First-principles data

Li5GaS4 in P2_1/m by r²SCANh (remark: the crystal is unstable) → hydrolysis energy (forming H2S) -0.07 eV per H₂O